crystal & symmetry & system & theory & remark & result \\
\hline
ordered CsBr$_{0.5}$I$_{0.5}$ & P4/mmm & - & GGA-PBEsol & - & lowest optical phonon at the zone centre (negative if imaginary) 38.28 cm⁻¹ \\
Si2N2O & Cmc21 & (010) surface, 11.1 Å film & vdW-DF-cx & - & ionization energy 6.64 eV \\
SrCuSb & P6$_{3}$/mmc & Cu$_{Sb}^{0}$, supercell of 24 atoms & GGA-PBE & doubtful & density of states within about 0.4 eV of the Fermi level 0.228 states/eV per atom \\
BiInSb$_{2}$Te$_{6}$ & Cm & two-dimensional (2D) nanosheet, 1 layer thick & PBE+D3(BJ) & - & cleavage energy 0.46 J/m² \\
VNbO$_{4}$ & P-42$_{1}$m & (100) slab, 9.4 Å slab & GGA-PBEsol & - & mean distance to the nearest neighbour 1.897 Å; distance between the film's outermost nuclei 9.091 Å; shortest distance between two atoms 1.825 Å \\
NiAg & R-3m & (10-10) surface, 4.7 Å film & PET-OMAD-S (machine-learned potential) & - & surface energy 1.39 J/m² \\
ordered Sn$_{0.2}$Si$_{0.8}$C & Cm & P$_{C}$ (site 3 of 5), 1 out of 15 & LDA & doubtful: it includes the strain energy of another functional's geometry & substitution energy 1.96 eV \\
ordered W$_{0.5}$Mo$_{0.5}$N & P-6m2 & - & GGA-PBEsol & - & density of states within about 0.4 eV of the Fermi level 0.532 states/eV per atom \\